- RbCuTe in P4/nmm: derived from the RPA on the volume (on r2SCAN's orbitals) density (RPA) 5.333 g/cm3
- Bi2MgSnO6 in No. 146: HSE06 calculated smallest direct gap 4.48 eV, calculated band gap including spin-orbit coupling 3.80 eV